## a-InGaZnO4 (cooling rate 270 K/ps), O atom (bonded to 2 In and 2 Zn; 3.33 Å from the defect) at an O vacancy holding one H (charge -1; as H on metal; the missing O was bonded to 2 In and 2 Ga; nearest metals Ga at 2.1 Å, In at 2.4 Å, Ga at 2.4 Å, In at 2.8 Å and In at 3.2 Å)
r2SCAN results
remark: not checked against measurements; a learned potential made the glass; it may ionize in a larger cell; metals trap two of the electrons, and in HSE06 such forms are almost never as stable as charge +1; includes a lasting rearrangement of the glass; without the cell's charged background, about 0.2 eV higher per unit of positive charge; with the core hole its sign may differ
initial-state O 1s binding-energy shift (relative to its element's mean in the defect-free film): 0.52 eV
initial-state O 1s binding-energy shift (relative to the same atom without the defect): -0.09 eV

## amorphous SiO2 with 4.1 OH/nm², band of the bend of OH bonded to Si (mixed with the Si-O stretch of OH bonded to Si; motion of the slab's own bonds; the higher in wavenumber of 2 such; one mode per cell) at the reacting site before the step O-H* + SiHCl3 → O-SiHCl2* + HCl, supercell cross-section 1.5 nm²
PBEsol results
remark: not checked against measurements; one small patch, and a learned potential made the glass; less sure, as it couples to atoms that were held
infrared intensity (per cell, field normal to the surface): 76 km/mol